Simulation summary

r2SCAN+D4 gives AgBiO3 (space group C2/m, no. 12) a ΔE_f of -0.70 eV/atom. PET-OMAD-S (machine-learned potential) predicts that RhGe2 (space group Fm-3m, no. 225) has a bulk modulus B of 134 GPa. optB86b-vdW predicts that TiTa2Mo3 (space group P4/mmm, no. 123) has a near-Fermi-level density of states (DOS, window half-width ≈ 0.2 eV) of 1.106 states/eV per atom. LDA predicts that InSbSTe2 (space group C2/m, no. 12) has a ΔE_f of -0.32 eV/atom.